Simulation summary

* AgCuFe2O4 (P-6m2, no. 187): SevenNet-l3i5 (machine-learned potential) G_VRH 39.63 GPa, aggregate Young's modulus Y (VRH) 108.2 GPa, elastic stiffness c11 176.8 GPa, elastic stiffness c12 83.66 GPa, elastic stiffness c13 94.31 GPa, elastic stiffness c33 372.7 GPa